Simulation summary

a shorted capacitor of polar (Pca21) Hf0.5Zr0.5O2 (001) between Pt(110) electrodes, 8 cation planes thick, ordered alloy, fcc Pt strained to fit the film, abrupt single-domain model, polarization counted from cubic fluorite; LDA on r2SCAN+rVV10 geometries (remark: not checked against measurements; the electrode is strained by up to 5.7%; an electrode reconstructed); out-of-plane electric field in the film (negative if it opposes the polarization): 4.6 MV/cm